Calculated properties

Calculations on a Ga atom (bonded to 4 O; to 5 O without the defect; 2.45 Å from the defect) at an O vacancy holding one H (charge +1; as H on metal; the missing O was bonded to 2 Ga and 1 Zn; nearest metals Zn at 2.2 Å, Ga at 2.2 Å, Ga at 2.4 Å, Zn at 2.8 Å and Ga at 3.2 Å) in amorphous-phase InGaZnO$_{4}$ with DFT-r2SCAN (remark: not checked against measurements; a learned potential made the glass; without the cell's charged background, about 0.2 eV higher per unit of positive charge; with the core hole its sign may differ) yield an initial-state Ga 1s core-level binding energy shift relative to the Ga average in the defect-free film of 0.46 eV and an initial-state Ga 1s core-level shift (CLS) from the same atom's binding energy in the pristine structure of 0.30 eV. Calculations on an O vacancy with added 2 H near the interface of amorphous HfO2 on amorphous SiO2 (0.3 Å into the amorphous HfO2 from interface 1) with DFT-r2SCAN (remark: one site in one model; a lower structure may be missing; not checked against measurements) yield an E$_{bind}$(2 H) referenced to free atoms, positive for binding, q = +2 for both initial and final states of 4.68 eV and a total binding energy with respect to 2 isolated H atoms (positive = stable), Fermi level at the middle of the a-HfO$_{2}$ band gap of 5.00 eV.